First-principles data

At the ωB97X-D3(BJ) level, the product complex of the vapor-phase ligand redistribution HfI<sub>4</sub> + In(CH<sub>3</sub>)<sub>3</sub> → Hf(CH<sub>3</sub>)I<sub>3</sub> + In(CH<sub>3</sub>)<sub>2</sub>I (calculated as a singlet) shows a separation of the indium and iodine atoms between which the reaction forms a bond of 2.83 Å and a MBO of the In–I bond that forms in the reaction of 0.53.